Calculations on ZnCr2Te4 (Fd-3m) with r2SCAN+rVV10 yield a density of states within about 0.4 eV of the Fermi level of 0.138 states/eV per atom, a spin polarisation near the Fermi level of 74.13 % and a largest spin moment on one atom of 3.235 μB.
With r2SCAN, we obtain for the neutral point defect V_Al (6-fold site) in Sc3Cu2Al7 (C2/m) (simulation box of 36 atoms) a mean outward shift of the defect site's first shell of neighbours of -0.132 Å and a largest shift of a host atom of 0.159 Å.
Calculations on a Nb3W4Mo(110) slab (P4mm) (slab thickness = 4.5 Å) with r2SCAN+D3(BJ)-ATM+SOC (remark: doubtful: it includes the strain energy of another functional's geometry) yield a surface energy of 3.2 J/m2.
With PBEsol, we obtain for the point defect Ge_Al in cryolite (Na3AlF6) (1/4 substitution) a computed widest gap near the Fermi level of 4.255 eV and a computed gap between filled and empty levels of 0.301 eV.
With HSE06, we obtain for the neutral point defect V_Te (site 6 of 6) in Mg2BeCd3Te6 (P3m1) (simulation box of 48 atoms) a computed widest gap near the Fermi level of 1.164 eV and a computed gap between filled and empty levels of 1.164 eV.
With r2SCAN+D3(BJ), we obtain for the point defect Ge_S (site 2 of 3) in ZrS3 (P21/m) (1/24 substitution) (remark: doubtful) a substitution energy of 2.6 eV.
Calculations on a neutral Al vacancy in Sc4PdZnAl2 (R-3m) (32-atom cell) with PBEsol yield a density of states within about 0.4 eV of the Fermi level of 0.760 states/eV per atom.
With PBEsol, we obtain for the neutral point defect V_O (site 1 of 4) in Mg2CuAs2O8 (P-1) (simulation box of 26 atoms) a net spin moment of the cell of 2 μB and a largest spin moment on one atom of 0.616 μB.
With PBEsol, we obtain for a FeCo5Ga4(110) slab (P4/mmm) (slab thickness = 6.0 Å) a density of states within about 0.2 eV of the Fermi level of 0.845 states/eV per atom, a spin polarisation near the Fermi level of -26.35 % and a largest spin moment on one atom of 2.860 μB.
Calculations on the point defect Zr_Y in YGe2TaO8 (I-4m2) (1/4 substitution) with LAK yield a computed widest gap near the Fermi level of 4.228 eV and a computed gap between filled and empty levels of 0.000 eV.
Calculations on Mo2SSe2Te (P-6m2) with r2SCAN+rVV10 yield a lattice constant a of 3.325 Å and a lattice constant c of 26.45 Å.
With MEAM (force field), we obtain for a Ca3Mg4(0001) slab (P63/m) (slab thickness = 8.2 Å) a surface energy of 0.5 J/m2.
With SOGGA, we obtain for the (110) surface of Ag5Al2 (I4/mmm) (10.8 Å film) a computed band gap of 0.0 eV.
With LDA, we obtain for the point defect Bi_Ca in infinite-layer CaCuO2 (1/8 substitution) (remark: doubtful: it includes the strain energy of another functional's geometry) a substitution energy of 4.5 eV.
With MACE-MPA-0 (machine-learned potential), we obtain for Ti4CrPd3 (P4/mmm) a bulk modulus of 153 GPa.
With r2SCAN, we obtain for Ca substituting for Eu in EuBi2O4Br (P4/mmm) (1 in 4) a density of states within about 0.4 eV of the Fermi level of 0.323 states/eV per atom, a spin polarisation near the Fermi level of 69.81 %, a net spin moment of the cell of 17.02 μB and a largest spin moment on one atom of 6.005 μB.
Calculations on the neutral point defect V_Co (10-fold site) in ThCo9Si2 (I41/amd) (supercell size: 24 atoms, reference: pure elements) with r2SCAN+rVV10 (remark: doubtful: it includes the strain energy of another functional's geometry) yield a formation energy of 1.4 eV.
Calculations on the point defect Si_Al in Rh2NiAl (P4/mmm) (1/8 substitution) with MACE-MPA-0 (machine-learned potential) yield a substitution energy of 0.2 eV.
Calculations on SrPtAl3 (Fmm2) with PET-OMAD-S (machine-learned potential) yield a volume of 20 Å³/atom.
With HSE06, we obtain for Hf substituting for Yb in YbPdTl (P31m) (1 in 9) (remark: doubtful) a density of states within about 0.4 eV of the Fermi level of 0.445 states/eV per atom.
With r2SCAN, we obtain for Ir3Co2 (R-3m) a lattice constant a of 2.667 Å, a lattice constant c of 31.91 Å, a density of 17.60 g/cm³, a mean distance to the nearest neighbour of 2.592 Å and a shortest distance between two atoms of 2.588 Å.
Calculations on the point defect Ni_Cu in Pt7Cu2 (P-31m) (1/6 substitution) with PBEsol yield a substitution energy of 0.3 eV.
With PET-OMAD-S (machine-learned potential), we obtain for SrCa7N4H4 (R3m) a transverse speed of sound in a polycrystal of 3.911 km/s and an elastic Debye temperature of 510.3 K.
With PBEsol, we obtain for L12 Fe3Ni a lattice constant a of 3.501 Å, a density of 8.753 g/cm³, a mean distance to the nearest neighbour of 2.476 Å and a shortest distance between two atoms of 2.476 Å.
Calculations on a Cs4RuO4(010) slab (C2/m) (slab thickness = 6.6 Å) with HISS yield a magnetic moment of 0.2 μB/atom.
With r2SCAN, we obtain for Nb2VCN2 (Pm) a lattice constant a of 5.843 Å, a lattice constant b of 2.797 Å and a lattice constant c of 7.716 Å.
With HSE06, we obtain for IrNiO4 (I41md) a computed band gap of 0.0 eV.
Calculations on Ba8Cu5AuZn2 (Fmm2) with AM05 (remark: doubtful: it includes the strain energy of another functional's geometry) yield an energy of mixing from Ba4Au3Zn and Ba4Cu3Zn in the Pmm2 structure of -1.840 meV/atom.
Calculations on the neutral point defect V_O (next to 1 In and 2 Ta) in InTaO4 (I41md) (simulation box of 24 atoms) with PBEsol yield a median energy of the optical transitions of 5.921 eV.
With optPBE-vdW, we obtain for the neutral point defect V_Ni (site 2 of 5) in Co3Ni5 (Pmm2) (simulation box of 32 atoms) a density of states within about 0.4 eV of the Fermi level of 1.247 states/eV per atom, a spin polarisation near the Fermi level of -64.74 %, a net spin moment of the cell of 31.28 μB and a largest spin moment on one atom of 1.673 μB.
With PBEsol, we obtain for Cd2Zn2Se3Te (C2) a shear modulus (Hill average) of 20.29 GPa, a Young's modulus (Hill average) of 54.15 GPa and a Poisson's ratio (Hill average) of 0.335.
With HSEsol+SOC, we obtain for a PdAu2Al6(001) slab (Immm) (slab thickness = 6.3 Å) (remark: doubtful) a density of states within about 0.2 eV of the Fermi level of 0.351 states/eV per atom.